Q: What does GGA-PBEsol give for the Cl$_{O}$-V$_{O}$ complex in α-aluminum oxide (R$\bar{3}$c, #167) (in the lowest form on its migration path) (remark: a rival form or path lies close; the pair may not be bound; not checked against measurements)?
A: The V$_{rel}$ (q = +3, E$_F$ = VBM) is 17.3 Å^3 and the V$_{rel}$ (q = +3, E$_F$ = CBM) is 41.8 Å^3.

Task: estimate the ωB97M-V/C-PCM//B3LYP-D4 result for the aqueous cleavage of the Si-Si bond of Si(SiH3)F2-SiH3 (a cluster model of silicon) by HF (6 further explicit waters, etchant at 1 mol/L, associative path) (remark: this method missed its lab check; in ωB97M-V/SMD it lies below a neighboring minimum, so is no barrier from that side).
Answer: G(TS3, 2 H transfers) − ΣG(isolated reactants) at 25 °C 66.2 kJ mol⁻¹

Task: estimate the r²SCAN result for Ru_i in amorphous Si$_4$O$_5$N$_2$ (charge 0, mean over cells' lowest sites) (remark: a learned potential made the glass).
Answer: Bader effective charge of Ru, positive for electron loss 0.16 e and spin moment of the whole cell (N↑ − N↓) 2 μB

Task: estimate the r2SCAN+rVV10 on rescaled PBEsol geometries result for the [010]-oriented step edge on the aluminum-terminated (100) face of cubic nickel monoaluminide (NiAl) (Pm$\bar{3}$m, #221) (unreconstructed, one layer high, from the vicinal (201) surface with terraces 5.7 Å wide, second lowest-energy edge termination in PBEsol at midway chemical potentials, whose least coordinated atom is Al with 6 neighbours, with 0.5 more Al atoms per period than the crystal and its terraces would have) (remark: this method missed its lab check).
Answer: ledge energy per edge period with μ at the mean of its pure-element bounds 726 meV, step formation energy β per unit length (chemical potentials halfway between the elemental limits) 254.0 meV/Å, E$_{step}$ per period (Ni-rich, μ_Ni = μ of pure Ni) 1070 meV and E$_{step}$ per period (Al-rich, μ_Al = μ of pure Al) 381 meV

Task: estimate the r²SCAN result for substitutional H at the O site in an amorphous Al$_2$O$_3$ stack between TiN(001) electrodes (1.9 Å from the electrode's outer plane at interface 1, at a site bonded to 3 Al + 1 Ti, 8.6×10¹³ per cm²) (remark: one site in one model; includes another atom's leaving its site).
Answer: number of electrons donated to the metal gate by the defect, Bader partitioning 0.78, shortest bond length of the H atom, to Al 1.75 Å and net Bader charge of the H atom -0.81 e

Q: What does ωB97M-V//r2SCAN+rVV10 give for N$_2$ adsorbed on the (0001) face of β-Si$_3$N$_4$ carrying 6.0 × 10¹⁴ cm⁻² OH and 6.0 × 10¹⁴ cm⁻² NH (coverage 0.67 per nm², intact) (remark: not checked against measurements; the surface is metastable, as it has a lower form)?
A: The adsorption energy, negative when adsorption is favourable is -0.16 eV.

Task: estimate the transition-state theory on rev-vdW-DF2//r2SCAN+rVV10 result for the reaction MoO2Cl2 → MoO2Cl* + Cl* at a full inhibitor layer of butylphosphonic acid (bound by BuPO3H2 → PC4H10O3* + ½ H2; 5.9 per nm²) on bare Mo(110) (1.54 nm² cell, gas at 10 Pa) (remark: not checked against measurements; from a constrained structure, not a true saddle; its electronic state is in doubt; the adsorbed precursor is ionized, so this holds only at about one per cell; the final products' energy is unknown; the inhibitors move aside, over an unknown barrier; with estimated vibrations).
Answer: log10(r$_{net}$ / s⁻¹) per site at 250 °C, competing reactions neglected -52.7, log10(r$_{net}$ / s⁻¹) per site at 400 °C, competing reactions neglected -41.2 and log10(r$_{net}$ / s⁻¹) per site at 550 °C, competing reactions neglected -33.9

Q: What does ωB97M-V//ωB97X-D3(BJ) give for gaseous CoF(CO) (name: carbonylfluorocobalt) (remark: not checked against measurements; spin-contaminated)?
A: The electron affinity (adiabatic) is 1.43 eV.

Task: estimate the LAK on r2SCAN geometries result for an O atom (bonded to 4 In at 2.17 to 2.48 Å) in In-Zn-O in the amorphous phase (In:Zn at. ratio 5:1) (defect-free, quenched sample 1) (remark: such values missed their lab check; a learned potential made the glass).
Answer: ¹⁷O QCC (C_Q) -1.77 MHz

Q: What does GGA-PBEsol give for Sc-doped wurtzite GaN with Sc on 50% of cation sites (stress-free, one quasi-random Ga24Sc24N48 cell, uniform polarization reversal through the layered hexagonal structure) (remark: not checked against measurements)?
A: The ferroelectric switching barrier is 64.3 meV per formula unit and the ΔE(reversed − initial), same dopant site occupancy is 1.5 meV per formula unit.

Q: What does r2SCAN+rVV10 give for the reaction Ta-O + NH3 → Ta-NH2 + H-O of one molecule with one Ta-O bond in non-crystalline Ta$_2$O$_5$ (at one 2.02 Å bond picked as typical, with the attacked Ta bonded to 6 O, and the leaving O to 2 Ta at an angle of 167° to the bond) (remark: not checked against measurements; a learned potential made the glass; other bonds change too; the search is unsure in glasses with a metal)?
A: The energy of the unreacted molecule adjacent to the bond vs. the isolated molecule and guest-free glass is -0.94 eV.

Q: What does r²SCAN give for the Ta$_{Co}$-V$_{Co}$ complex in fluorite-type cobalt disilicide (Fm$\bar{3}$m, #225) (in the lowest form on its migration path) (remark: not checked against measurements)?
A: The lowest principal elastic dipole moment (positive sign: defect expands the lattice) is 9.0 eV, the P$_2$, elastic dipole tensor eigenvalue with P$_1$ ≤ P$_2$ ≤ P$_3$ (positive for expansion) is 13.5 eV and the largest eigenvalue of the defect force-dipole tensor (positive when the defect expands the lattice) is 13.6 eV.

Q: What does B2GP-PLYP-D3(BJ)//ωB97X-D3(BJ) give for the gas-phase electron-impact dissociative ionization e + BH$_3$ → BH$_2$⁺ + H + 2e (remark: not checked against measurements)?
A: The thermochemical reaction threshold ΔE(0 K) is 12.61 eV.

Q: What does DD-PBE0 on HSE06 geometries give for the N$_{C}$-O$_{i}$ complex in 4H-silicon carbide (4H polytype, charge 0, spin 1/2, on the quasi-cubic site of C, about Cs symmetry, nucleus: Si with 1 O at 1.62 Å, 2 C at 1.85 Å and 1 N at 1.95 Å, with the most spin) (remark: this charge is never the stable one; the isotropic part lacks core polarization)?
A: The ²⁹Si a$_{iso}$ is -263 MHz and the axial component b of the ²⁹Si hyperfine tensor (A∥ = a + 2b) is -29.3 MHz.

Q: What does r2SCAN+rVV10 give for a surface O atom (bonded to Hf, and to Hf of the adsorbate; accepting an H bond from O; level with the adsorbate-free surface's top heavy atom) beside the adsorbed product of the step O-Hf(NEt2)3* + H2O → O-Hf(NEt2)2(OH)* + HNEt2 (earlier: Hf(NEt2)4 binds at O-H and loses NEt2 as HNEt2) on monoclinic HfO$_2$($\bar{1}$11) hydroxylated to 2.3 bridged and 2.3 terminal OH groups/nm² (coverage 0.76 per nm²) (remark: the product may have lower forms)?
A: The d_O-Hf is 2.07 Å, the d(O–Hf_ads) is 1.92 Å and the r(H···A) as hydrogen-bond acceptor from O–H is 1.90 Å.

Task: estimate the ωB97M-V//PBE0-D3(BJ) result for the gas-phase reaction IrCp(CO)(SMe2) → IrCp(CO) + Me2S (remark: not checked against measurements; a ground state's spin is unsure).
Answer: bond dissociation enthalpy (BDE) at 298 K 202.6 kJ mol⁻¹, reaction Gibbs free energy at 298 K and 1 bar 145 kJ mol⁻¹, reaction Gibbs free energy at 500 K and 1 bar 105 kJ mol⁻¹ and reaction Gibbs free energy at 700 K and 1 bar 66 kJ mol⁻¹

Q: What does r2SCAN + dilute-defect thermodynamics give for cubic Al$_2$La (Fd$\bar{3}$m, #227) (0.2 at.% excess La) (remark: this method missed its lab check on diffusion in compounds)?
A: The effective diffusion activation energy at 300 °C, Al-site vacancy mechanism, E$_f$ + E$_m$ is 1.64 eV, the effective diffusion activation energy at 300 °C, La-site vacancy mechanism, E$_f$ + E$_m$ is 3.36 eV, the Q$_{eff}$ (300 °C, Al antisite-vacancy pair, formation + migration) is 7.93 eV, the Q$_{eff}$ (300 °C, La antisite-vacancy pair, formation + migration) is 1.72 eV, the Q$_{2V}$,eff at 300 °C (E$_f$,2V + E$_m$,2V) is 4.05 eV and the Q$_{eff}$ (300 °C, Al interstitial, formation + migration) is 3.67 eV.

Task: estimate the r²SCAN result for an In atom (bonded to 6 O; 3.42 Å from the defect) at an O vacancy holding two H (charge 0; as two H on metals; the missing O was bonded to 2 In and 2 Zn; nearest metals Zn at 2.1 Å, Zn at 2.2 Å, In at 2.2 Å, In at 2.5 Å and Zn at 3.5 Å) in amorphous phase of In-Ga-Zn-O with 1:1:2 cation stoichiometry (remark: not checked against measurements; a learned potential made the glass; with the core hole its sign may differ).
Answer: initial-state In 1s core-level binding energy shift relative to the In average in the defect-free film 0.06 eV and In 1s BE shift (initial state only, same atom, defective minus pristine) 0.07 eV

Task: estimate the HSE06 on r2SCAN geometries result for an O atom (bonded to 2 In and 1 Zn at 1.92 to 2.09 Å) in amorphous InGaZnO4 (cooled at 270 K/ps) (defect-free, quenched sample 5) (remark: such values missed their lab check; a learned potential made the glass).
Answer: ¹⁷O QCC (C_Q) 5.54 MHz

Q: What does B3LYP-D4/C-PCM give for the intermediate in the aqueous cleavage of the Ge-H bond of Ge(SiH3)(OH)2-H (a cluster model of SiGe) by water (3 further explicit waters, in pure water, associative path; at this point: adduct)?
A: The germanium–hydrogen separation along the bond to the leaving group is 1.541 Å.

Task: estimate the RPBE//rev-vdW-DF2 result for the reaction CCHCHCCHO* → CCHCHC* + HCO* on Ir(111) (remark: not checked against measurements).
Answer: reaction energy at infinite separation of the adsorbed species -0.36 eV

Task: estimate the r²SCAN result for a regular Si-Si bond with added H and NH2 near the interface of SiO2 on Si(001) (model 2) (1.9 Å into the Si from interface 1) (remark: one site in one model; this method missed its lab check).
Answer: equilibrium Si-H bond length, charge state 0 1.463 Å, ω$_e$ of the Si-H stretch, charge state 0 2361 cm^-1, anharmonic silicon-hydrogen stretching wavenumber, charge 0 2310 cm^-1, harmonic ν(Si-D) at q = 0 1699 cm^-1 and anharmonic Si-D stretching frequency, charge state 0 1672 cm^-1

Q: What does rev-vdW-DF2 give for CH2C(CH)N adsorbed on Si-terminated TaSi2(10-12)?
A: The r(C–N) within the adsorbate is 1.41 Å.

Task: estimate the RPBE on rescaled rev-vdW-DF2 geometries result for a single B-for-W substitution in the uppermost atomic plane of W(110) (remark: the same calculation in rev-vdW-DF2 missed its lab check on pure metals).
Answer: E$_{subst}$ for B replacing W, with μ(B) = E(BH$_3$, gas) − (3/2)E(H$_2$, gas) and μ(W) = E(solid W) per atom 0.15 eV and energy of the impurity at this site relative to the same kind of site 4.4 Å deep (negative means more stable here) -1.56 eV

Task: estimate the HSE result for an Al atom (bonded to 5 O at 1.86 to 1.94 Å and 1 As at 2.79 Å; 1.8 Å into the amorphous Al2O3 from the interface) in a stack of Al$_2$O$_3$ on arsenic-terminated (001) GaAs (remark: one small model of the interface).
Answer: ground-state Al partial charge from intrinsic atomic orbitals 1.18 e

Q: What does ωB97M-V//ωB97X-D3(BJ) give for the gas-phase dissociative electron attachment e⁻ + CuF(dmap) → Cu(dmap)⁻ + F (dmap: 1-dimethylamino-2-propoxo) (remark: not checked against measurements)?
A: The thermochemical reaction threshold ΔE(0 K) is 4.11 eV.

Q: What does CCSD(T)//ωB97X-D3(BJ) give for the reaction HfOBr(g) + e⁻ → HfO⁺(g) + Br⁻(g) + e⁻ (remark: not checked against measurements)?
A: The thermochemical reaction threshold ΔE(0 K) is 8.05 eV.

Q: What does HSE06 ΔSCF on r2SCAN geometries give for a Ga atom (with a share of the trapped electrons; neighbours O at 1.94, 1.95, 1.97 and 2.19 Å; nearest metal In at 2.81 Å; 1.69 Å from the defect) at an O vacancy holding one H (charge -1; as H on metal; the missing O was bonded to 3 In and 1 Zn; nearest metals Ga at 1.7 Å, In at 1.7 Å, In at 2.5 Å, In at 2.9 Å and Zn at 3.2 Å) in amorphous phase of In-Ga-Zn-O with 4:1:1 cation stoichiometry (remark: not checked against measurements; a learned potential made the glass; metals trap two of the electrons, and in HSE06 such forms are almost never as stable as charge +1; without the cell's charged background, about 0.2 eV higher per unit of positive charge)?
A: The ΔBE(Ga 2p) relative to the Ga mean in the defect-free film is -0.44 eV.

Q: What does LAK on r2SCAN geometries give for an O atom (bonded to 4 Zn; 3.27 Å from the defect) at interstitial H (charge +1; as a hydroxyl; nearest metals Zn at 2.4 Å, Zn at 2.5 Å, Zn at 2.7 Å, Ga at 2.9 Å and In at 2.9 Å) in amorphous phase of In-Ga-Zn-O with 1:3:6 cation stoichiometry (remark: such values missed their lab check; a learned potential made the glass)?
A: The ¹⁷O QCC (C_Q) is 0.47 MHz.

Task: estimate the transition-state theory on optB88-vdW//r2SCAN+rVV10 result for the reaction O-H* + Ru(EtCp)2 → O-Ru(EtCp)* + EtCpH (Ru(EtCp)2 = bis(ethylcyclopentadienyl)ruthenium) at a full inhibitor layer of acetic acid (bound by AcOH + OH* → C2H3O2* + H2O; 5.7 per nm²), less one molecule per cell, on wurtzite-structure (B4) CoO(0001) with 5.7 bridging OH per nm², standing in for the native oxide of cobalt (1.40 nm² cell, gas at 10 Pa) (remark: not checked against measurements; from a constrained structure, not a true saddle; this method nearly closes the oxide's gap; with estimated vibrations).
Answer: log10(r$_{net}$ / s⁻¹) per site at 150 °C, competing reactions neglected -28.6, log10(r$_{net}$ / s⁻¹) per site at 250 °C, competing reactions neglected -23.3 and log10(r$_{net}$ / s⁻¹) per site at 350 °C, competing reactions neglected -19.7

Task: estimate the ωB97M-V//r2SCAN+rVV10 result for the reaction O-H* + HfCp2Me2 → O-Hf(C5H5)2Me* + CH4 (HfCp2Me2 = bis(cyclopentadienyl)dimethylhafnium) at a full inhibitor layer of acetic acid (bound by AcOH + OH* → C2H3O2* + H2O; 3.4 per nm²) on a-SiO$_2$ slab with 4.1 surface OH per nm² (1.45 nm² cell) (remark: not checked against measurements; a spectator ligand has slipped on or left its metal; one patch of a glass that a learned potential made; the slab has a lower form).
Answer: energy of the adsorbed products relative to the separated reactants -0.70 eV and net reaction energy with reactants and products at infinite separation -0.54 eV

Task: estimate the r2SCAN + Landauer transport result for the symmetric Σ17(410)[001] tilt boundary in face-centered cubic copper (remark: this method missed its lab check).
Answer: RA 0.127 fΩ m², mean electron reflection probability 12.6 % and area-normalized Landauer conductance 0.9916 ×10¹⁵ S/m²